First-principles data

Calculations on the Ti-Ru-Sn compound Ti₃Ru₄Sn (No. 47) with r2SCAN meta-GGA yield a nearest neighbours (Ti–Ru) of 2.62 Å and a nearest neighbours (Ru–Sn) of 2.68 Å.

Calculations on SrAgSBr (No. 166) with r2SCAN+rVV10 yield a nearest neighbours (Ag–S) of 2.64 Å, a nearest neighbours (Sr–S) of 2.99 Å and a nearest neighbours (Sr–Br) of 3.01 Å.

With r2SCAN meta-GGA, we obtain for the strontium magnesium tin oxide SrMg₂Sn₂O₇ (No. 139) a nearest neighbours (Sn–O) of 1.99 Å, a nearest neighbours (Mg–O) of 2.07 Å and a nearest neighbours (Sr–O) of 2.91 Å.

Calculations on Sc₄Bi₂PSe (No. 10) with r2SCAN meta-GGA yield a nearest neighbours (Sc–P) of 2.68 Å, a nearest neighbours (Sc–Se) of 2.78 Å and a nearest neighbours (Sc–Bi) of 2.93 Å.

With r2SCAN meta-GGA, we obtain for the lithium calcium cobalt hydride LiCaCoH₆ (No. 216) a nearest neighbours (Co–H) of 1.53 Å, a nearest neighbours (Ca–H) of 2.39 Å and a nearest neighbours (Li–H) of 2.39 Å.

With r2SCAN+rVV10, we obtain for TaAt₄ (No. 12) a nearest neighbours (Ta–At) of 2.81 Å.

With r2SCAN meta-GGA, we obtain for the titanium aluminum antimonide Ti₁₀AlSb₅ (No. 97) a nearest neighbours (Al–Sb) of 2.64 Å, a nearest neighbours (Ti–Ti) of 2.64 Å, a nearest neighbours (Ti–Sb) of 2.76 Å and a nearest neighbours (Ti–Al) of 2.77 Å.

With r2SCAN+rVV10, we obtain for C₁₀H₆CuN₄O₄ (No. 14) a nearest neighbours (C–H) of 1.08 Å, a nearest neighbours (C–O) of 1.23 Å, a nearest neighbours (C–N) of 1.32 Å and a nearest neighbours (Cu–O) of 1.95 Å.